Simulation summary

| formula | space group | functional | remark | energy relative to the composition-weighted average of ZrSe3 and TiSe3 in their P21/m forms [meV per atom] |
|---|---|---|---|---|
| triclinic ZrTiSe6 | P-1 | MS1 | doubtful: it includes the strain energy of another functional's geometry | 8.953 |